r2SCAN predicts that AgAlSiO4 [I-4] (at 300 K) has a 50% thermal conductivity accumulation frequency of 67 cm-1 and a 90% thermal conductivity accumulation frequency of 356 cm-1.